DFT results

[DFT-HSE06] Sc2ZrAl5 [I4/mmm], neutral Zr vacancy, 32-atom cell, from the pure elements (remark: doubtful: it includes the strain energy of another functional's geometry): formation energy = 2.99 eV
[DFT-r2SCAN] Mg4Zn4S7Se [Pm], neutral Zn vacancy (site 3 of 4), 32-atom cell, from the pure elements: formation energy = 4.59 eV
[SevenNet-0 (machine-learned potential)] Ti2Pd2Au2InAl [P-4m2], neutral Au on the Ti site (8-fold site), 32-atom cell, from the pure elements: formation energy = 1.28 eV
[DFT-r2SCAN] Ca2Pb [Pnma], neutral Cu in an interstitial position, 24-atom cell, Pb-rich (remark: doubtful: it includes the strain energy of another functional's geometry): formation energy = 1.46 eV
[TM] VHfTaC3 [P3m1], neutral Ta-on-V antisite (site 2 of 2), 48-atom cell, from the pure elements (remark: doubtful: it includes the strain energy of another functional's geometry): formation energy = -0.63 eV
[rVV10] TaWMoSe6 [Cm], neutral Mo on the Se site (site 3 of 6), 27-atom cell, from the pure elements: formation energy = 3.85 eV
[vdW-DF3-opt1] La4SnAsS2 [P2/m], neutral La vacancy (next to 1 As, 3 S and 2 Sn), 32-atom cell, from the pure elements (remark: doubtful: it includes the strain energy of another functional's geometry): formation energy = 3.98 eV
[DFT-HSE06] ScGa3Al2N6 [R3], neutral Al vacancy (site 1 of 2), 48-atom cell, from the pure elements (remark: doubtful: it includes the strain energy of another functional's geometry): formation energy = 9.83 eV
[DFT-HSE06] InGa3N2As2 [Cmm2], neutral Ga vacancy (site 1 of 2), 32-atom cell, from the pure elements (remark: doubtful: it includes the strain energy of another functional's geometry): formation energy = 1.75 eV
[SG4] Sn3Ge3Si [Cm], neutral Sn vacancy (site 5 of 6), 42-atom cell, from the pure elements (remark: doubtful: it includes the strain energy of another functional's geometry): formation energy = 1.69 eV
[DFT (LDA)] AgNi2GaF8 [Cmmm], neutral Ga-on-Ni antisite, 24-atom cell, from the pure elements (remark: doubtful: it includes the strain energy of another functional's geometry): formation energy = -2.35 eV
[DFT-PBEsol] Mg3Cd3Zn2Se8 [P-4], neutral Cd vacancy (site 2 of 2), 32-atom cell, from the pure elements (remark: doubtful): formation energy = 3.50 eV
[vdW-DF3-opt1] RuAsO4 [I41md], neutral As vacancy, 24-atom cell, from the pure elements: formation energy = 2.91 eV
[DFT-PBEsol] SrRh6GeAs3 [P-6m2], neutral Ge on the As site, 33-atom cell, from the pure elements: formation energy = -0.08 eV
[DFT-r2SCAN] ordered In0.75Al0.25N [Pmn2_1], neutral N vacancy (site 3 of 4), 32-atom cell, from the pure elements: formation energy = 1.80 eV
[vdW-DF-C09] Ga6P4AsSb [Pm], neutral P vacancy (site 2 of 4), 24-atom cell, from the pure elements (remark: doubtful: it includes the strain energy of another functional's geometry): formation energy = 2.54 eV